Within r2SCAN, slip by [100] on (011) in W [Pm-3n] (between atomic planes 0.89 Å apart) (remark: not checked against measurements) is found to have an unstable stacking-fault energy, also relaxed sideways of 2599 mJ/m² and a fractional slip displacement at the energy maximum, with lateral as well as normal relaxation of 0.38.
Slip by 1/3[-12-10] on (10-10) in ZnS [P63mc] (between atomic planes 1.10 Å apart, between its closer planes) was studied in LDA on r2SCAN geometries (remark: not checked against measurements), where its unstable stacking-fault energy, relaxed only along the normal equals 1354 mJ/m².
Within PBEsol on r2SCAN geometries, shear displacement of 1/2[1-10] across the (111) slip plane in ZnTe [F-43m] (glide set) (remark: not checked against measurements) is found to have an unstable stacking-fault energy, also relaxed sideways of 661 mJ/m².
Shear displacement of 1/2[1-10] across the (111) slip plane in C [Fd-3m] (shuffle-set slip, 10×10²⁰ conduction electrons per cubic centimeter) was studied in r2SCAN (remark: not checked against measurements), where its unstable stacking-fault energy, relaxed only along the normal equals 8228 mJ/m², its normalised shear displacement at the peak of the γ-line, out-of-plane relaxation only equals 0.5 and its maximum restoring stress, relaxation along the plane normal only equals 108.28 GPa.
Shear displacement of 1/6[11-2] across the (111) slip plane in ScAl3 [Pm-3m] (interplanar spacing at the slip plane 2.38 Å, 2% biaxial compressive strain in the slip plane) was studied in RPBE on r2SCAN geometries (remark: not checked against measurements), where its unstable stacking-fault energy, relaxed only along the normal equals 500 mJ/m² and its γ-surface energy at the full slip vector, atoms relaxed only perpendicular to the slip plane equals 449 mJ/m².
Within PBEsol on r2SCAN geometries, shear displacement of 1/2[1-11] across the (110) slip plane in AlIr [Pm-3m] (remark: not checked against measurements; the energy rises all the way to the end) is found to have an unstable stacking-fault energy, relaxed only along the normal of 1364 mJ/m².
Shear displacement of 1/3[-1-123] across the (11-22) slip plane in Si [P63/mmc] (slip between atomic layers separated by 1.23 Å) was studied in r2SCAN (remark: not checked against measurements), where its unstable stacking-fault energy, relaxed only along the normal equals 2506 mJ/m², its normalised shear displacement at the peak of the γ-line, out-of-plane relaxation only equals 0.75 and its maximum restoring stress, relaxation along the plane normal only equals 25.98 GPa.
Glide by [001] on the (110) slip plane of RuSi [Pm-3m] was studied in PBEsol on r2SCAN geometries (remark: not checked against measurements), where its unstable stacking-fault energy, relaxed only along the normal equals 1400 mJ/m².
Within LDA on r2SCAN geometries, slip by 1/2[1-10] on (111) in ZnSe [F-43m] (in the glide set) (remark: not checked against measurements) is found to have an unstable stacking-fault energy, also relaxed sideways of 820 mJ/m².
Slip by [100] on (010) in NiGe [Pnma] (between atomic planes 1.72 Å apart, axes b < a < c) was studied in r2SCAN (remark: not checked against measurements), where its unstable stacking-fault energy, relaxed only along the normal equals 1730 mJ/m², its normalised shear displacement at the peak of the γ-line, out-of-plane relaxation only equals 0.31 and its maximum restoring stress, relaxation along the plane normal only equals 16.37 GPa.
Shear displacement of 1/3[1-100] across the (0001) slip plane in ZnO [P63mc] (slip between the narrowly spaced planes (glide set), 2×10²⁰ valence-band holes per cubic centimetre) was studied in LDA on r2SCAN geometries (remark: not checked against measurements), where its unstable stacking-fault energy, relaxed only along the normal equals 1052 mJ/m² and its γ-surface energy at the full slip vector, atoms relaxed only perpendicular to the slip plane equals 51.3 mJ/m².
Shear displacement of 1/3[2-1-10] across the (01-10) slip plane in AlV2C [P63/mmc] (slip between atomic layers separated by 0.83 Å) was studied in RPBE on r2SCAN geometries (remark: not checked against measurements), where its unstable stacking-fault energy, also relaxed sideways equals 2630 mJ/m².
Glide by [001] on the (010) slip plane of SnO2 [P42/mnm] (slip between atomic layers separated by 0.92 Å) was studied in LDA on r2SCAN geometries (remark: not checked against measurements), where its unstable stacking-fault energy, relaxed only along the normal equals 3307 mJ/m².
Shear displacement of 1/2[1-10] across the (111) slip plane in ScN [Fm-3m] was studied in r2SCAN (remark: not checked against measurements), where its unstable stacking-fault energy, relaxed only along the normal equals 2778 mJ/m², its normalised shear displacement at the peak of the γ-line, out-of-plane relaxation only equals 0.5 and its maximum restoring stress, relaxation along the plane normal only equals 27.16 GPa.
Slip by 1/2[1-10] on (111) in Ir [Fm-3m] was studied in PBEsol on r2SCAN geometries (remark: not checked against measurements), where its unstable stacking-fault energy, relaxed only along the normal equals 1329 mJ/m².
Within PBEsol on r2SCAN geometries, shear displacement of 1/2[1-11] across the (110) slip plane in AlRh [Pm-3m] (2% biaxial compressive strain in the plane) (remark: not checked against measurements; the energy rises all the way to the end) is found to have an unstable stacking-fault energy, relaxed only along the normal of 1149 mJ/m².